Within r²SCAN+rVV10, a surface Ru atom (bonded to 6 Al and 4 Ru, and to 2 C and Co of the adsorbate; 0.3 Å above the adsorbate-free surface's top heavy atom) beside reacted CoCp2 (split into C10H8Co (on Ru) and 2 × H (on Ru)) on bare, unpassivated (110) RuAl (coverage 1.00 per nm²) (remark: other products may be lower) is found to have a shortest Ru–Al bond length of 2.62 angstrom, a longest Ru-Al bond distance of 2.80 angstrom, a min. Ru-Ru bond distance of 2.96 angstrom, a longest Ru–Ru bond of 3.21 angstrom, a shortest Ru–C_ads bond distance of 2.33 angstrom and a longest surface–adsorbate Ru–C bond of 2.34 angstrom.